Computed values

## RbK2Br3 (space group I4/mmm)
r²SCAN+rVV10 results
bulk modulus K: 17 GPa

## Mn2AlSi (space group I4/mmm)
r2SCAN results
mean atomic volume: 12.9 Å³/atom